Computed values

Cu2Se3Zr (space group #12) by PBEsol (remark: doubtful: two programs disagree under PBEsol) → electron effective mass m* 0.89 m₀
PbCaS2 (space group R-3m) by TM → electron effective mass m* 0.29 m₀